We ran SevenNet-l3i5 (machine-learned potential) on LaSc2Al2 in P4/mbm and found that its E_f is -0.37 eV atom⁻¹.
We ran r²SCAN on monoclinic Sn4GeC3 in Cm, No. 8 and found that its E_f is 0.74 eV atom⁻¹.